Computed values

ThGa (Pnma); DFT-r2SCAN; distance from Th to its farthest first-shell neighbor 3.294 Å